First-principles data

With DFT-LDA, we obtain for GaIn2Cd3P3Se3 (Cm, No. 8) (+1.6% biaxial strain parallel to (010), zero out-of-plane strain) a theoretical band gap of 0.15 eV. With HSE06+D3, we obtain for HgB2C8N8 (P-3m1, No. 164) (under biaxial strain of +1.5% in the (0001) plane) a theoretical band gap of 6.53 eV. With HSE06 hybrid DFT, we obtain for ZnCs2F5 (P4/mmm, No. 123) (under biaxial strain of +1% in the (001) plane) a theoretical band gap of 0.00 eV. Calculations on half-Heusler BiPtEr with WC yield a theoretical band gap of 0.00 eV.